First-principles data

formula, symmetry, case, theory, result
tetragonal Pd-Ag compound PdAg₈, I4/mmm, -, r²SCAN, calculated band gap 0.00 eV
fluorite-type PtSn2, Fm-3m, "(311) surface, 9.7 Å film", HSE06, work function 4.58 eV
monoclinic As1 S5 Sc3 Y3, Cm, -, HSE06, energy of formation -2.04 eV per atom
tetragonal Nb-V-Mo compound NbV₂Mo, P4/mmm, -, PBEsol, elastic constant C13 152.2 GPa; elastic constant C33 303.0 GPa; elastic constant C44 11.65 GPa; Poisson's ratio (Hill average) 0.438; longitudinal speed of sound in a polycrystal 5.447 km/s; transverse speed of sound in a polycrystal 1.812 km/s
orthorhombic Pb₄Sn₃S₇ (lead tin sulfide), Imm2, "neutral S-on-Pb antisite defect (S_Pb) (site 3 of 4), 28-atom cell, from the pure elements", r²SCAN, defect formation energy 2.86 eV
tetragonal Al1 Ge1 Sc1 Se1, I4̄m2, -, TM, volume 19.8 Å³ per atom
monoclinic ordered Cd₀.₈₇₅Zn₀.₁₂₅Se, Cm, "As dopant on a Se site (As_Se) (site 1 of 8), 1 in 16", r²SCAN, lattice constant a 29.21 Å; lattice constant b 4.244 Å; lattice constant c 7.475 Å; mean distance from the doped site to its 4 nearest neighbours 2.565 Å; change in volume per atom -0.181 %
trigonal diplatinum silicide, P31m, "Fe dopant on a Pt site (Fe_Pt) (11-fold site), 1 in 18", HSE06, substitution energy 0.39 eV